We ran r2SCAN+rVV10 on the reaction CF3C2H4SH → C3H4F3S* + H* (by C-H scission) on pristine Ru(0001) (A = 1.01 nm² per cell) and found that its C-H distance at the transition state (a bond that the reaction breaks) is 1.44 Å and its lower bound on the transition state's imaginary frequency is 909 cm-1.